Computed values

α-cristobalite SiO2(101) with 4.9 single silanols per nm², band of the bend of OH bonded to Si (mixed with the Si-O stretch of OH bonded to Si; motion of the slab's own bonds; one mode per cell) at the reacting site before the step O-H* + Hf(MeCp)2Me(OMe) → O-Hf(MeCp)2Me* + MeOH, 1.6 nm² cell / DFT (PBEsol) (remark: such values missed their lab check in r2SCAN+rVV10) / harmonic wavenumber: 989 cm-1